{"formula": "Cu3Au-type Pt3Ni", "case": "+2.25% [110]/[001] shear strain", "xc": "DFT-PBEsol", "remark": "doubtful", "spin polarisation near the Fermi level [%]": -44.05, "energy relative to the unstrained cell [meV/atom]": 2.645}
{"formula": "Mn4Pd4BiSb3", "sg": "P-43m, No. 215", "xc": "DFT (r2SCAN)", "spin polarisation near the Fermi level [%]": 30.70, "shear modulus (Hill average) [GPa]": 28.29, "Young's modulus (Hill average) [GPa]": 77.52, "elastic constant C11 [GPa]": 124.0, "elastic constant C12 [GPa]": 87.32, "elastic constant C44 [GPa]": 37.86}
{"formula": "BaIr", "sg": "R-3m, No. 166", "xc": "hybrid DFT (HSE06)", "remark": "doubtful", "spin polarisation near the Fermi level [%]": -23.65}
{"formula": "Sr2CuSi", "sg": "R3m", "case": "on the lattice of Sr2CuGa", "xc": "DFT (r2SCAN)", "spin polarisation near the Fermi level [%]": 0.80, "largest spin moment on one atom [μB]": 0.038, "Drude plasma energy (mean over directions) [eV]": 2.580}
{"formula": "Pt2Rh3Au4", "sg": "Fmm2, No. 42", "xc": "DFT-PBEsol", "spin polarisation near the Fermi level [%]": -10.80, "shear modulus (Hill average) [GPa]": 61.89, "Young's modulus (Hill average) [GPa]": 169.9, "highest zone-centre vibration of the computed cell [cm⁻¹]": 188.4, "largest spin moment on one atom [μB]": 0.513, "energy of mixing from Pt5Au4 and Rh5Au4 in the I4/mmm structure [meV/atom]": 5.250}
{"formula": "Sc10CuAu", "sg": "I4/mmm, No. 139", "xc": "DFT (r2SCAN)", "spin polarisation near the Fermi level [%]": 23.66}
{"formula": "Ni2AuSi", "sg": "P4/mmm, No. 123", "case": "at the lattice parameters of Ni2AuGa", "xc": "hybrid DFT (HSE06)", "spin polarisation near the Fermi level [%]": 21.33}
{"formula": "Zr2Co2Au", "sg": "Immm", "xc": "DFT (r2SCAN)", "spin polarisation near the Fermi level [%]": -1.69, "largest spin moment on one atom [μB]": 0.950}
{"formula": "Tl4IrO4", "sg": "C2/m", "xc": "DFT (r2SCAN)", "spin polarisation near the Fermi level [%]": -77.38, "largest spin moment on one atom [μB]": 1.331}
{"formula": "Rb2PdCuF6", "sg": "Fm-3m, No. 225", "xc": "r²SCAN+rVV10", "spin polarisation near the Fermi level [%]": 99.88, "largest spin moment on one atom [μB]": 1.286}
{"formula": "Na2TiCrTe4", "sg": "P2/m", "xc": "DFT-PBEsol", "spin polarisation near the Fermi level [%]": 92.00, "shear modulus (Hill average) [GPa]": 20.21, "Young's modulus (Hill average) [GPa]": 51.62, "largest spin moment on one atom [μB]": 3.240, "Poisson's ratio (Hill average)": 0.277, "longitudinal speed of sound in a polycrystal [km/s]": 3.523}
{"formula": "Au2CrO2", "sg": "P-3m1, No. 164", "case": "under biaxial strain of +1% in the (0001) plane, other dimensions fixed", "xc": "DFT (r2SCAN)", "spin polarisation near the Fermi level [%]": 85.27, "largest spin moment on one atom [μB]": 2.434, "energy relative to the unstrained cell [meV/atom]": 2.955, "mean in-plane stress, positive in tension [GPa]": 3.529}
{"formula": "CoRh", "sg": "Amm2", "xc": "DFT-PBEsol", "spin polarisation near the Fermi level [%]": 14.26, "shear modulus (Hill average) [GPa]": 108.9, "Young's modulus (Hill average) [GPa]": 283.9, "Poisson's ratio (Hill average)": 0.304, "longitudinal speed of sound in a polycrystal [km/s]": 5.911, "transverse speed of sound in a polycrystal [km/s]": 3.138}
{"formula": "Mn2CoSn", "sg": "F-43m, No. 216", "case": "-2% (111) biaxial strain", "xc": "SCAN", "remark": "doubtful: the run may have ended in a false, metastable or unconverged electronic or spin state", "spin polarisation near the Fermi level [%]": -20.42, "largest spin moment on one atom [μB]": 3.783}
{"formula": "NiAg3", "sg": "C2/m", "xc": "hybrid DFT (HSE06)", "remark": "doubtful", "spin polarisation near the Fermi level [%]": -5.14, "highest zone-centre vibration of the computed cell [cm⁻¹]": 194.5}
{"formula": "MnPdNi4", "sg": "F-43m, No. 216", "xc": "hybrid DFT (HSE06)", "remark": "doubtful", "spin polarisation near the Fermi level [%]": -47.79}